Calculated properties

NiMn2O3 (P-3m1), -2.4% strain along [0001], no Poisson relaxation by DFT (PBEsol) => density of states within about 0.2 eV of the Fermi level 1.060 states/eV per atom, spin polarisation near the Fermi level -32.48 %, largest spin moment on one atom 3.968 μB, uniaxial stress, positive in tension -5.606 GPa
InTi2C MAX phase, pressure: 9 GPa by LDA (VWN) => density of states within about 0.2 eV of the Fermi level 0.301 states/eV per atom
NiSe (P4_2/mmc) by r2SCAN+SOC (remark: doubtful: the average over energy may be far from the value at the Fermi level itself, and can even change the other way) => density of states within about 0.2 eV of the Fermi level 0.506 states/eV per atom
Cu5Ni (P4/mmm), ε_[100] = +1%, uniaxial by r2SCAN meta-GGA => density of states within about 0.2 eV of the Fermi level 0.427 states/eV per atom
VNi3N (Pm-3m) by DFT (PBE) (remark: doubtful) => density of states within about 0.2 eV of the Fermi level 1.106 states/eV per atom, spin polarisation near the Fermi level 16.66 %
In2B2AsSb3 (Imm2), pressure: 0.5 GPa by r2SCAN meta-GGA => density of states within about 0.2 eV of the Fermi level 0.404 states/eV per atom
Ni2YSi2 (I4/mmm), at the lattice parameters of YPd2Si2 by DFT (PBEsol) => density of states within about 0.2 eV of the Fermi level 0.680 states/eV per atom, Drude plasma energy (mean over directions) 4.594 eV, Drude plasma energy (in the basal plane) 4.262 eV, Drude plasma energy (along c) 5.195 eV, resistivity times mean free path, ρλ (mean over directions) 12.07 10⁻¹⁶ Ω m², resistivity times mean free path, ρλ (in the basal plane) 13.00 10⁻¹⁶ Ω m²
CSi2 (Imma) by DFT (PBEsol) => density of states within about 0.2 eV of the Fermi level 0.275 states/eV per atom, shear modulus (Hill average) 65.87 GPa, Young's modulus (Hill average) 173.1 GPa
MnTiBa2Sb4 (I-4m2) by AM05 (remark: doubtful) => density of states within about 0.2 eV of the Fermi level 0.534 states/eV per atom, spin polarisation near the Fermi level -79.99 %, largest spin moment on one atom 3.592 μB
body-centered cubic Ti by DFT (PBE) => density of states within about 0.2 eV of the Fermi level 2.454 states/eV per atom, mean Fermi velocity 2.828 10⁵ m/s, largest spin moment on one atom 0.000 μB
W4Ti (Fmmm), biaxial ε∥ = -1.6%, (001) plane by DFT (PBEsol) => density of states within about 0.2 eV of the Fermi level 0.676 states/eV per atom, energy relative to the unstrained cell 13.48 meV/atom, mean in-plane stress, positive in tension -8.619 GPa
Pt (Fm-3m) by PW91 => density of states within about 0.2 eV of the Fermi level 1.881 states/eV per atom, mean Fermi velocity 4.057 10⁵ m/s, Drude plasma energy (mean over directions) 8.496 eV, resistivity times mean free path, ρλ (mean over directions) 3.595 10⁻¹⁶ Ω m²; vs observed: plasma energy = 5.1 eV